First-principles data

Compound & Space group & Case & Method & Remark & Surface energy per unit area [J/m2] & experiment \\
\hline
magnesium (Mg) & R$\bar{3}$m & (0001) face, 5.2 Å film & PBE & doubtful: it includes the strain energy of another functional's geometry & 0.6 & Mg (P63/mmc): mean surface energy = 0.79 J/m² \\
tantalum pentoxide (Ta$_2$O$_5$) & Cmmm & (010) face, 13.0 Å film & vdW-DF-cx & - & 0.9 & - \\